rev-vdW-DF2 predicts that the (110) surface plane of cubic Sr2MgSn (space group Fm-3m) (17.0 Å film) has a work function of 3.0 eV. MACE-MPA-0 (machine-learned potential) gives a Ni substitutional on Al (Ni_{Al}) (site 1 of 6) in monoclinic ordered Ta0.25Nb0.75Al3 (space group P2/m) (1 in 24) a ΔE_sub of 0.9 eV. PET-OMat-S+D3(BJ) (machine-learned potential) predicts that CsRbNiBi2 (space group Cmcm) has a bulk modulus B of 17 GPa. r2SCAN meta-GGA predicts that rhombohedral BaPd2Au (space group R-3m) has a V/N of 25 Å3/atom. r2SCAN meta-GGA predicts that Ag8Al7Sn (space group C2/m) (close pair) (remark: doubtful) has a pair association energy (negative favors association) of 0.041 eV. r2SCAN meta-GGA gives monoclinic TaTi7N4 (space group C2/m) (far pair) (remark: doubtful) a pair association energy (negative favors association) of 0.076 eV. PBEsol0 predicts that orthorhombic Ca2Ag2BiSb (space group Pmc2_1) has an energy relative to the composition-weighted average of CaAgSb and CaAgBi in their Pnma forms of 1.030 meV atom⁻¹. DFT (PBEsol) predicts that a neutral Hf-on-Zr antisite (Hf_{Zr}) (next to 2 C and 4 N) in triclinic Hf3Zr3CN3 (space group P1) (30-atom cell) has a density of states within about 0.4 eV of the Fermi energy of 0.543 states/eV per atom. DFT (PBEsol) predicts that the (110) surface of MgTiTa (space group P4/nmm) (9.2 Å film) has a work function of 4.2 eV. DFT (PBEsol) predicts that a neutral Ni monovacancy (V_{Ni}) (site 3 of 4) in monoclinic Mg3Ni8Sn (space group Cm) (36-atom cell, from the pure elements) has a formation enthalpy of 1.3 eV. HISS predicts that the (10-11) surface plane of rhombohedral MgRh2Bi4 (space group R-3m) (11.6 Å film) has a calculated energy gap of 0.0 eV. DFT-LDA predicts that the (010) surface plane of orthorhombic Ag3InSn2 (space group Cmcm) (12.8 Å film) (remark: doubtful) has a density of states within about 0.2 eV of the Fermi energy of 0.359 states/eV per atom. r²SCAN+rVV10 predicts that the (110) surface plane of tetragonal RhNi3Al4 (space group P4/mmm) (8.2 Å film) has a work function of 4.9 eV. HISS predicts that orthorhombic YSn2 (space group Fddd) has a density of states within about 0.4 eV of the Fermi energy of 0.388 states/eV per atom. HSE06 hybrid DFT predicts that the (100) surface plane of orthorhombic Sc2Co2Zn (space group Immm) (11.8 Å film) (remark: doubtful: it includes the strain energy of another functional's geometry) has a surface energy γ of 1.8 J m-2. r2SCAN meta-GGA predicts that a two-dimensional structure of orthorhombic CoC4N2H4Cl2 (space group Cmmm) (2 layers) has an electron affinity (EA) of 4.4 eV.